DFT results

When the SiH(OH)-Si + H$_2$O$_2$ reaction (aqueous Si-Si oxidation, Si(100) modeled as an edge of the H-terminated Si10 cage) (1 M etchant, +3 explicit H2O, multi-step oxidation) is calculated with B3LYP-D4/C-PCM (remark: this method missed its lab check), the Gibbs energy rise at 25 °C (between the two points that set ωB97M-V's barrier) is 80.9 kJ/mol.
When the reaction O-H* + HfCp(OMe)3 → O-Hf(OMe)3* + CpH (HfCp(OMe)3 = (cyclopentadienyl)trimethoxohafnium) on amorphous TiO$_2$ surface bearing 4.1 OH groups per nm² (1.46 nm² of surface per supercell) is calculated with r2SCAN+rVV10 (remark: one patch of a glass that a learned potential made), the length of the new Hf-O bond in the product is 1.95 Å.
When the gas-phase dissociative electron attachment e⁻ + Me2NNH2 → (CH3)2NNH + H⁻ (parent molecule: 1,1-dimethylhydrazine) is calculated with r2SCAN-D4//ωB97X-D3(BJ) (remark: not checked against measurements), the thermochemical threshold energy at 0 K is 2.48 eV.
We ran r2SCAN+rVV10 on indium and niobium co-doped ZrO$_2$, antipolar orthorhombic phase (Pbca), at 3.12% and 3.12% of cation sites, respectively (unstressed, disorder represented by a single Zr$_{30}$InNbO$_{64}$ quasirandom cell) (remark: not checked against measurements) and found that its energy relative to the polar Pca21 phase is -14.0 meV per formula unit.